Calculated properties

Formula, Symmetry, Method, Lattice parameter along the a axis [Å], c lattice constant [Å]
CaHf3Pd12, #123, r2SCAN, 4.000, 16.09